{"formula": "Ba2 Br1 Cl1 O2 Zn1", "sg": "I4mm, tetragonal", "xc": "vdW-DF-C09", "CBM effective mass [m0]": 0.36}
{"formula": "Zn2SSe", "sg": "I-42d", "case": "+0.5% biaxial strain in the (110) plane", "xc": "r2SCAN meta-GGA", "energy relative to the unstrained structure [meV atom⁻¹]": 0.447, "direction-averaged in-plane stress σ_ip (positive for tension) [GPa]": 0.675}
{"formula": "Ca1 Cl2 Cs2 I2", "sg": "I4/mmm, tetragonal", "xc": "r2SCAN+D3(BJ)", "remark": "doubtful: the cell and its end members may not have kept one structure", "energy of mixing ΔE_mix (reference states: Cs2CaI4 and Cs2CaCl4, both in space group I4/mmm) [meV atom⁻¹]": 84.08}
{"formula": "Os1 Ta2", "sg": "P-3m1, trigonal", "xc": "SCAN", "remark": "doubtful: it includes the strain energy of another functional's geometry", "heat of formation [eV/atom]": -0.41}
{"formula": "ScAs3Se4Te2", "sg": "Cm", "xc": "r2SCAN+D3(BJ)", "harmonic mean of the directional hole effective masses [m0]": 0.360}
{"formula": "Hg2ZnSeTe2", "sg": "Imm2", "case": "-2.4% uniaxial strain along [100]", "xc": "r2SCAN+D3(BJ)+SOC", "energy relative to the unstrained structure [meV atom⁻¹]": 2.671, "tension-positive uniaxial stress [GPa]": -1.186}
{"formula": "ZrS2", "sg": "R-3m", "case": "at 1 GPa", "xc": "PET-OMAD-S+D3(BJ) (machine-learned potential)", "cell volume per atom [Å^3/atom]": 20.5}
{"formula": "Cd1 Mg1 Te2", "sg": "P-4m2, tetragonal", "case": "biaxial ε_∥ = +1.2%, (001) plane", "xc": "SG4", "cell volume per atom [Å^3/atom]": 33.9}